Calculated properties

[r²SCAN+rVV10] hafnium-doped wurtzite Al0.75Sc0.25N (6.25% of the cation sites) with 2.08% compensating cation vacancies, (0001) thin film, 0% epitaxial strain, one Al32Sc12Hf3N48 SQS supercell, lowest unconstrained path found for ferroelectric switching of 48 f.u.: cell volume per cation at the saddle point = 22.77 Å3, c/a ratio at the saddle point = 1.499, calculated energy gap (at the transition state) = 2.83 eV
[PBEsol + non-self-consistent spin-orbit coupling on rescaled r²SCAN geometries] trigonal Pd2Al3 (P-3m1), isolated [10-10] nanowire with a diameter of 0.64 nm, made, 15-atom Al9Pd6 repeat unit (remark: partly reconstructed from the ideal cut): N(E_F) = 0.506 states/(eV atom)
[r2SCAN] wurtzite ZnO with Cd on 25% of the cation sites, (0001) film at -3% biaxial strain, one quasi-random Zn36Cd12O48 cell (remark: not checked against measurements): kt² = 4.5 %
[PBEsol on r²SCAN+rVV10 geometries] anatase cell of 16 TiO2 units in which lead replaces 1 of the titanium atoms and fluorine replaces 2 of the oxygen atoms, most stable of the configurations tested, unstressed P-4m2 structure, axes as in ideal anatase with a ≤ b (remark: not checked against measurements): site-averaged aa component of the Ti Born effective charge tensor = 6.32 e, average Born dynamical charge of Ti along b = 6.32 e, mean cc component of the Born effective charge tensor of Ti = 5.65 e, site-averaged aa component of the Pb Born effective charge tensor = 3.18 e, average Born dynamical charge of Pb along b = 3.18 e, mean cc component of the Born effective charge tensor of Pb = 3.85 e
[r²SCAN ΔSCF on r²SCAN+rVV10 geometries] hydroxylated (001) surface of monoclinic HfO2 with 7.6 bridging OH groups per nm², Al atom (in AlCl2; bonded to 2 Cl, and to 3 O of the surface) of reacted AlCl3 (split into AlCl2 (on Hf and O) and Cl (on Hf)), 0.95 nm⁻² coverage (remark: not checked against measurements; other products may be lower): ΔBE(Al 2p3/2) vs. gas-phase AlCl3 (reference Al bonded to 3 Cl) = -2.98 eV, Al 2p3/2 initial-state shift vs. Al bound to 3 Cl in AlCl3(g) = -1.72 eV, screening term in ΔE_B(Al 2p3/2) relative to Al bound to 3 Cl in AlCl3(g) = -1.26 eV
[HSE06 ΔSCF on r²SCAN+rVV10 geometries] clean β-Ga2O3(010) surface, surface O atom (bonded to H and 2 Ga; level with the adsorbate-free surface's top heavy atom) beside reacted H2 (split into H (on Ga) and H (on O)), 0.73 nm⁻² coverage (remark: its lab check passed, but had no case like this; the surface is metastable, as it has a lower form; other products may be lower): O 1s BE (vs. E_vac of the adsorbate-free surface, one-point calibration to experiment) = 538.32 eV, O 1s chemical shift referenced to the substrate's own O 1s line = 2.02 eV
[rev-vdW-DF2] reaction PtCl2(CO)2* → PtCl2(CO)* + CO* on Si-terminated PtSi(011) (axes b < a < c) precovered with 15.8 Si per nm², lateral cell area: 1.58 nm² (remark: this method missed its lab check on clean surfaces' barriers; the search may have missed a lower arrangement of the layer; only an estimate, as no saddle converged; the clean surface's value is doubtful): change in apparent activation energy relative to the clean surface, both measured from the gas phase = 0.61 eV
[HSE06] AlN, Mg_Al-V_Al pair, net magnetization 2 μB (q = 0), 3 μB (q = -1) (remark: the spin is unsure; may be a broken-symmetry spin state): charge-state transition level (0/−) referenced to the VBM = 1.52 eV, charge-state transition level (0/−) under the CBM = 4.07 eV
[RPBE on r²SCAN geometries] cubic NbC (Fm-3m), Mn_i center (remark: not checked against measurements; the ideal crystal is unstable in this method): E_sol(Mn) vs. bulk Mn = 4.73 eV
[r2SCAN] additional tantalum atom in the amorphous W39Si23N38 matrix, relaxation started from the biggest holes in the network, averaged over sites (remark: this method missed its lab check; a learned potential made the glass; the glass settled further at some sites; other atoms move most in some hops; single hops understate the barrier to diffusion): lowest hopping barrier (single jump) = 1.85 eV, solution energy at the easiest hop's saddle against bulk Ta = 1.22 eV
[r²SCAN+rVV10] nonpolar o-phase (Pbcn) Hf0.5Zr0.5O2 (111) film with 5 layers of metal ions and vacuum on both sides, planes indexed in a 4.9 × 5.7 × 5.2 Å lattice, alternating hafnium and zirconium planes, 2 F replacing oxygen at each of 2 site(s) per 48 Å² per face (remark: not checked against measurements; the bare film is only metastable): ΔE_rxn per O exchanged for 2 F (clean-slab reference, HF consumed, H2O formed, negative if favored) = -2.600 eV, change in ionization potential relative to the bare film (from the bulk VBM, averaged over both surfaces) = 1.39 eV
[r²SCAN with a full core hole] amorphous In-Ga-Zn-O (In:Ga:Zn = 4:1:1), O atom (neighbours In at 2.09 Å (which has 5 O), In at 2.10 Å (5 O), In at 2.13 Å (5 O), In at 2.26 Å (5 O); 2.72 Å from the defect) at an O vacancy (charge 0; the missing O was bonded to 3 In and 2 Zn; nearest metals In at 1.5 Å, In at 2.3 Å, In at 2.4 Å, Zn at 2.4 Å and Zn at 2.5 Å) (remark: such values missed their lab check; a learned potential made the glass): O K-edge XANES onset shift (same atom, with defect minus without) = -0.23 eV, E_centroid(with defect) − E_centroid(without defect) for the same atom's O K-edge absorption = -0.01 eV
[r²SCAN+rVV10] β-ZrF4(-111), reaction Zr* + 4 F* + 2 H(Me2amd)(g) → Zr vacancy + ZrF2(Me2amd)2(g) + 2 HF(g) (Me2amd = N,N'-dimethylacetamidinate) at a top Zr atom (originally bonded to 6 F), 1.80 nm² cell (remark: this method missed its lab check on which materials etch): overall reaction energy, normalised to the number of atoms removed = 3.57 eV
[optB88-vdW//rev-vdW-DF2] hydrogenation of hfac* by H2O* to hfacH* and OH* on Ir(100), Hhfac: hexafluoroacetylacetone (enol), hfac: hexafluoroacetylacetonate (remark: the same calculation in rev-vdW-DF2 missed its lab check; a lower minimum lies just before the saddle): barrier height from the separately adsorbed reactants = 0.14 eV
[harmonic transition-state theory on optB88-vdW//rev-vdW-DF2] reaction Ni(dmap)2* → Ni(dmap)* + dmap* on Al/Ni-terminated NiAl(110) precovered with 4.9 C2H5 per nm², 1.64 nm² cell, dmap: 1-dimethylamino-2-propoxide (remark: the same calculation in rev-vdW-DF2 missed its lab check on clean surfaces' barriers; the layer rearranges into a higher form than its reference, and a lower one may exist; the saddle is mainly another motion than the bond's breaking; may be too fast, as any rise to the separated fragments isn't counted; DFT didn't follow the whole path): decadic logarithm of the forward rate coefficient in s⁻¹ at 200 °C = 3.4, decadic logarithm of the forward rate coefficient in s⁻¹ at 300 °C = 5.0, decadic logarithm of the forward rate coefficient in s⁻¹ at 400 °C = 6.2
[PBEsol] hydroxylated α-cristobalite SiO2(101) (single silanols, 4.9 OH/nm²), band of the Si-O stretch of OH bonded to Si (mixed with the motion of the slab's own bonds; the higher in wavenumber of 2 such; one mode per cell) at the reacting site before the step O-MoCl4* + H2O → O-MoCl3(OH)* + HCl (earlier: MoCl5 binds at O-H and loses Cl as HCl), A_cell = 1.6 nm² (remark: such values missed their lab check in r2SCAN+rVV10): ω_harm = 950 cm^-1